Tl2PtC4N4 (P2_1/c, no. 14) by r²SCAN → electron mass (along b) 0.34 m_e, electron mass (at 2° from a) 1.0 m_e, electron mass (at 2° from the normal to the ab plane) 22 m_e
BaCuBiAs (P4/nmm) by r2SCAN+rVV10 → formation energy -0.7 eV/atom
GeB2F8 (C2, no. 5) by r2SCAN+rVV10 → electrons per atom (filled shells, F 2p) 5.5, band centre from the valence band top (filled shells, F 2p) -3.25 eV
PuCdBa2S5 (Cmc2_1, no. 36) by r2SCAN+rVV10 → other spins edge below the valence band top 0.25 eV, other spins edge above the conduction band bottom 1.34 eV
InFeF5 (Immm, no. 71) by r2SCAN+U shifted to the HSE06 gap → refractive index at long wavelengths 1.48, electronic permittivity 2.18, refractive index at 589 nm 1.49, birefringence at long wavelengths 0.008, birefringence at 589 nm 0.009, Abbe number 56
MnCoRuGe (F-43m) by r2SCAN+SOC → orbital moments (spins along [110], Ru) -0.003 μB, orbital moments (spins along [110], Ge) 0.000 μB
AlPd8Ni2 (C2/m, no. 12) by r²SCAN → electrons per atom (filled shells, Ni 3d) 8.6, band centre from the Fermi level (filled shells, Ni 3d) -2.21 eV, electrons per atom (filled shells, Pd 4d) 9.3, band centre from the Fermi level (filled shells, Pd 4d) -2.82 eV, electrons per atom (filled shells, Al 3p) 2.0, band centre from the Fermi level (filled shells, Al 3p) -3.92 eV
Na2VCl4 (Cmmm) by r2SCAN+U shifted to the HSE06 gap → refractive index at long wavelengths 1.64, electronic permittivity 2.68, refractive index at 589 nm 1.66, birefringence at long wavelengths 0.028, birefringence at 589 nm 0.031, Abbe number 47